Calculated properties

* CsNaLaCl5 (C2/c): r2SCAN+rVV10 shifted to the HSE06 gap refractive index at long wavelengths 1.60, electronic permittivity 2.56, refractive index at 589 nm 1.62, birefringence at long wavelengths 0.025, birefringence at 589 nm 0.027, Abbe number 44